B4PAs2Sb (R3m), V_As⁰ defect (site 1 of 2), 32-atom cell by PBEsol+SOC (remark: doubtful: the cell, or its vacuum, may be too small for this result) → largest local magnetic moment (spin contribution) 0.319 μB
Tl3CoCl5 (I4/mcm) by DFT-r2SCAN → largest local magnetic moment (spin contribution) 2.532 μB
NiAs-type BaO (P63/mmc), (10-10) surface, 16.2 Å film by HISS → computed smallest direct gap 2.186 eV [measured: bulk BaO (NaCl type, Fm-3m): smallest direct gap = 3.98 eV (single crystal, 2 K, direct gap at X point)]
Ga3Al2P5 (C2), (100) surface, 8.6 Å film by DFT-r2SCAN → EA 3.63 eV
RhPd4Pt4 (Cm) by optB86b-vdW → N(E) within ~0.4 eV of EF 1.673 states/eV per atom
PtZn4Co4 (Cm) by DFT-PBEsol → density 10.56 g/cm^3, mean NN distance 2.501 Å, lattice constant a 10.91 Å, lattice constant b 3.639 Å, cell length c 7.697 Å, conventional unit-cell parameter β 134.6 °
Rh8Pt, thin (110)-oriented layer, about 11 Å thick ({100} on the underlying cubic axes), with Ir for the outermost Rh by DFT-r2SCAN → electron work function 5.72 eV
NaAcPb2Se4 (I-4m2) by DFT-PBEsol → volume 28.9 Å³/atom
Ca2Al3 (Fdd2), (100) face, 12.7 Å film by DFT-r2SCAN → electron work function 3.09 eV
stannite Cu2ZnSnS4, Mo_Zn defect, 1 in 5 by CAM-B3LYP (remark: doubtful: the k-mesh, or the interpolation on it, may be too coarse) → computed largest Eg near the Fermi energy 1.138 eV, computed energy gap between occupied and unoccupied states 0.532 eV
ZrTi3Nb3, (001) film, about 15 Å thick (on the ordered crystal's own axes), with Ta for the outermost Zr by OFR2 → computed electronic band gap 0.00 eV
FrTl2F7 (Cmmm), F_i⁰ defect, 30-atom cell by rev-vdW-DF2 → total spin moment per cell 1 μB, largest local magnetic moment (spin contribution) 0.518 μB
MnBiS2Cl (Pnma), Bi_Mn⁰ defect, 40-atom cell, from the pure elements by DFT-PBEsol (remark: not the ground state) → ΔEf 1.31 eV
InCrBF6 (P1) by optB88-vdW → computed electronic band gap 1.37 eV
Sc5Co4Ga (P4/mmm), (101) surface, 9.2 Å film by DFT-PBEsol (remark: doubtful) → DOS spin polarization near EF 14.18 %
TiWSi (Pnma), (100) face, 10.0 Å film by DFT-PBEsol → electron work function 3.45 eV